First-principles data

Hf₄Se₁₀Zr (C2/m, No. 12) by r²SCAN+D3(BJ) → formation energy per atom -1.57 eV/atom
Hg₅S₆Zn (P3m1, No. 156), Va_S⁰ (site 2 of 6), 36-atom cell, from the pure elements by DFT (r2SCAN) → formation energy 1.32 eV
C₄NZr₈ (R-3m, No. 166) by BEEF-vdW (remark: doubtful: the average over energy may be far from the value at the Fermi level itself, and can even change the other way) → density of states within about 0.4 eV of the Fermi energy 0.403 states/eV per atom
In₂Mg₃Zn (P4/mmm, No. 123), Va_In⁰, 24-atom cell, from the pure elements by DFT (PBEsol) → formation energy 0.94 eV